DFT results

a regular Si-Si bond with added 2 F near the interface of SiO2 on relaxed Si0.25Ge0.75(001) (z = 0.7 Å into Si0.25Ge0.75, with z = 0 at interface 2) was studied in hybrid DFT (HSE06) (remark: one site in one model; not checked against measurements), where its ΔE_rxn for passivation at EF = (EC + EV)/2 of Si0.25Ge0.75 (molecular F2 reservoir, negative = exothermic) equals -7.61 eV and its passivation reaction energy (negative if exothermic) from 2 HF, releasing H2 (Fermi level at mid-gap of Si0.25Ge0.75) equals -1.80 eV.

Within hybrid DFT (HSE06), a dangling bond on a Ga atom bonded to three N, with F added, near the interface of Si3N4 on the polar orientations of GaN (d = 0.6 Å into GaN, interface 1: Ga-polar GaN(0001)/Si3N4) (remark: one site in one model; the site was built around H, so may be tight; a lower structure may be missing; not checked against measurements) is found to have a ΔE_rxn for passivation at EF = (EC + EV)/2 of GaN (molecular F2 reservoir, negative = exothermic) of -3.87 eV and a passivation reaction energy (negative if exothermic) from HF, releasing 1/2 H2, Fermi level at mid-gap of GaN of -0.97 eV.

Within HISS, an N-vacancy–2F complex near the interface of an Al2SiO5 overlayer on GaN(0001) (d = 1.5 Å into GaN, interface 1: Ga-polar GaN(0001)/Al2SiO5) (remark: one site in one model; the defect moves or rebonds away from this site; includes a wider rearrangement of the stack; not checked against measurements) is found to have a ΔE_rxn for passivation at EF = (EC + EV)/2 of GaN (molecular F2 reservoir, negative = exothermic) of -6.22 eV and a passivation reaction energy (negative if exothermic) from 2 HF, releasing H2 (Fermi level at mid-gap of GaN) of -0.14 eV.

an N-vacancy–2F complex near the interface of an Al2O3 overlayer on Al0.25Ga0.75N(0001) (d = 1.5 Å into Al0.25Ga0.75N, interface 1: Ga-polar Al0.25Ga0.75N(0001)/Al2O3) was studied in DFT (r2SCAN) (remark: one site in one model; the defect moves or rebonds away from this site; includes a wider rearrangement of the stack; not checked against measurements), where its ΔE_rxn for passivation at EF = (EC + EV)/2 of Al0.25Ga0.75N (molecular F2 reservoir, negative = exothermic) equals -7.16 eV and its passivation reaction energy (negative if exothermic) from 2 HF, releasing H2 (Fermi level at mid-gap of Al0.25Ga0.75N) equals -1.52 eV.